1. Sb2Te3 monolayer/PdTe2: r²SCAN+rVV10 with HSE06 band edges (remark: this method failed a lab check: a barrier's change between two contacts, against spectra) electron barrier 0.0971 eV, hole barrier 0.637 eV
2. vertical ZrS2/WSe2 heterostructure of monolayers: r²SCAN+rVV10 binding energy 15.7 meV/Å², spacing 3.37 Å, interface dipole 0.125 eV
3. AlN (10-10) [P63mc]/CsAgO (101) [I4/m], lattice match 3: r²SCAN+rVV10 with HSE06 band edges valence offset (film less substrate) -0.835 eV, conduction offset (film less substrate) 2.08 eV
4. Mg2Ge (111) [Fm-3m]/Ge (111) [Fd-3m] interface: r²SCAN+rVV10 work of separation 1.18 J/m², shortest distance across 2.64 Å, interface dipole -1.75 eV
5. Fm-3m CaS(100) on I4/mmm SrO2(001): r²SCAN+rVV10 work of separation 0.414 J/m², shortest distance across 2.53 Å, interface dipole 0.327 eV
6. AlN (10-10) [P63mc]/MgSiAs2 (100) [I-42d]: r²SCAN+rVV10 with HSE06 band edges valence offset (film less substrate) -2.28 eV, conduction offset (film less substrate) 1.61 eV
7. TiIr3 (111) [Pm-3m] contact on PbSb2O6 (11-20) [P-31m]: r²SCAN+rVV10 with HSE06 band edges (remark: this method failed a lab check: a barrier's change between two metals on one substrate) electron barrier 0.899 eV, hole barrier 2.32 eV
8. Y8CN3 (space group R-3m): r²SCAN+rVV10 largest atomic moment 0.14 μB, magnetisation 0.00 T, size of the spin polarisation at Fermi level 0.00 %, lead of parallel spins over the best other order -8 meV per magnetic atom